[DFT-PBE] Sm₇Rh₃ (P6₃mc, hexagonal) (remark: 4f moments left out): net magnetic moment μ = 0.00 Bohr magnetons per atom
[DFT-r2SCAN] Eu₂SiO₄ (Ama2, orthorhombic): net magnetic moment μ = 2.00 Bohr magnetons per atom [experimental value: Eu2SiO4 (orthorhombic, Pnma): saturation moment per atom = 1.86 μB (single crystal, 0 K)]
[r2SCAN+U] NiMnRh₂O₆ (R3, rhombohedral) (remark: the magnetic order is undecided): net magnetic moment μ = 0.50 Bohr magnetons per atom
[DFT-r2SCAN] PaSi₃ (Pm-3m, cubic): net magnetic moment μ = 0.00 Bohr magnetons per atom
[DFT-PBE] Y₂ScIn₃ (P-3m1, trigonal): net magnetic moment μ = 0.00 Bohr magnetons per atom
[r2SCAN+U] Fe₃VO₆ (Pna2₁, orthorhombic): net magnetic moment μ = 0.30 Bohr magnetons per atom
[r2SCAN+rVV10] Cs₂SrMgBi₂ (P2₁/m, monoclinic): net magnetic moment μ = 0.00 Bohr magnetons per atom
[DFT-HSE06] CrO (P4₂/mmc, tetragonal): net magnetic moment μ = 0.00 Bohr magnetons per atom
[DFT-r2SCAN] YTh₂SiN₅ (P-4c2, tetragonal): net magnetic moment μ = 0.00 Bohr magnetons per atom
[DFT-r2SCAN] MnIr₂Al₄ (Immm, orthorhombic): net magnetic moment μ = 0.00 Bohr magnetons per atom
[DFT-r2SCAN] BaGa₂O₄ (Cccm, orthorhombic): net magnetic moment μ = 0.00 Bohr magnetons per atom
[r2SCAN+U] LiCrV₆O₈ (C2/m, monoclinic): net magnetic moment μ = 0.00 Bohr magnetons per atom
[DFT-r2SCAN] D022 VNi₃: net magnetic moment μ = 0.00 Bohr magnetons per atom
[DFT-r2SCAN] Na₂MgSiO₄ (Pc, monoclinic): net magnetic moment μ = 0.00 Bohr magnetons per atom
[DFT-r2SCAN] NaLaNb4O12 (I4/mmm): net magnetic moment μ = 0.00 Bohr magnetons per atom
[r2SCAN+U] Cs₄Mo₂O₇(O₂) (P1, triclinic): net magnetic moment μ = 0.00 Bohr magnetons per atom
[r2SCAN+U] KFeIr₂O₈ (P2/c, monoclinic): net magnetic moment μ = 0.00 Bohr magnetons per atom
[DFT-r2SCAN] TaBe₂C₂ (I4/mmm, tetragonal): net magnetic moment μ = 0.00 Bohr magnetons per atom
[DFT-r2SCAN] La3TiAs5 (P63/mcm): net magnetic moment μ = 0.00 Bohr magnetons per atom
[DFT-r2SCAN] Na₂LiIrH₆ (Fm-3m, cubic): net magnetic moment μ = 0.00 Bohr magnetons per atom
[DFT-r2SCAN] α-Na₂PtO₃ (C2/c, monoclinic): net magnetic moment μ = 0.00 Bohr magnetons per atom
[DFT-PBE] Tl2Cd3Te4 (Ibam): net magnetic moment μ = 0.00 Bohr magnetons per atom
[DFT-r2SCAN] NaV2Br2Cl4 (Pnn2): net magnetic moment μ = 0.56 Bohr magnetons per atom
[r2SCAN+rVV10] CsK2As7 (P-1): net magnetic moment μ = 0.00 Bohr magnetons per atom
[DFT-HSE06] CsBF₄ (P4/nbm, tetragonal): net magnetic moment μ = 0.00 Bohr magnetons per atom
[DFT-r2SCAN] Ba₂SrV₂O₈ (R3m, rhombohedral): net magnetic moment μ = 0.00 Bohr magnetons per atom
[DFT-r2SCAN] Lu4W3Mo3O24 (C2): net magnetic moment μ = 0.00 Bohr magnetons per atom
[DFT-r2SCAN] Be₂AlCl₂F₅ (C2/m, monoclinic): net magnetic moment μ = 0.00 Bohr magnetons per atom
[DFT-r2SCAN] AgCo₃CrS₅ (R3m, rhombohedral): net magnetic moment μ = 0.00 Bohr magnetons per atom
[DFT-r2SCAN] Y₃Mg₄Ga₂ (P-62m, hexagonal): net magnetic moment μ = 0.00 Bohr magnetons per atom
[DFT-r2SCAN] jadeite (NaAlSi2O6) (C2/c): net magnetic moment μ = 0.00 Bohr magnetons per atom
[DFT-r2SCAN] BaCaCoN2 (C2/m): net magnetic moment μ = 0.00 Bohr magnetons per atom